Calculated properties

Compound	Case	Method	Remark	Optical effective mass along a (undoped host with as many electrons in rigid bands) [m_e]	Optical effective mass along b (undoped host with as many electrons in rigid bands) [m_e]	Optical effective mass along c (undoped host with as many electrons in rigid bands) [m_e]
MgZnO2(Pmc21):Ga_Zn 12.5%, 2.6×10²¹ cm⁻³	ordered alloy, periodic array of neutral dopants, at the undoped r2SCAN lattice, no spin-orbit coupling	TASK on r²SCAN geometries	the same calculation in HSE06 missed its lab check	0.585	0.621	0.593